{"compound": "SiZrN2", "space_group": "P4/mmm, tetragonal", "method": "rev-vdW-DF2", "calculated E_gap [eV]": 0.0}